Computed values

With rVV10, we obtain for Sn3S2Se4 (Cm) (remark: without LO-TO splitting) a top zone-centre optical mode of 274 1/cm.
With DFT-r2SCAN, we obtain for rhombohedral Mg2Zn3S3Te2 (R3m) (+2% [1-100] uniaxial strain, lateral dimensions fixed) (remark: without LO-TO splitting) a top zone-centre optical mode of 360 1/cm.
Calculations on orthorhombic In4GaSb5 (Imm2) (biaxially strained by -2.4% in the (001) plane) with DFT-PBEsol (remark: without LO-TO splitting) yield a top zone-centre optical mode of 209 1/cm.
With MACE-MPA-0 (machine-learned potential), we obtain for epsilon-Cu3Sn (Pmmn) (+3% [010]/[100] shear strain) (remark: without LO-TO splitting) a top zone-centre optical mode of 196 1/cm.